Simulation summary

DFT-r2SCAN run on B20 CoSi, single sulfur impurity atom finished: heat of solution of S on Si's site = 1.40 eV, heat of solution of S on Si's site at saturation = 2.42 eV, change of volume by one atom of S on Si's site = 1.1 Å³
DFT-r2SCAN run on Zr6Fe6Si2P4H (Amm2, orthorhombic), without spin polarization finished: volume = 13 Å³ per atom